DFT results

DFT-r2SCAN gives a (111) slab of Y₂PdAg in Fm-3m a surface energy σ of 1.16 J/m^2.
DFT-r2SCAN predicts that the (0001) surface of HfZr2 in P6/mmm has a surface energy σ of 2.10 J/m^2.
DFT-r2SCAN gives Lu₂Zr₃Pt₃ in Cmcm an atomic volume of 20.6 Å³/atom.
r2SCAN+rVV10 gives the (001) surface of Ba2La2CuGa3 in Pmm2 a surface energy σ of 0.36 J/m^2.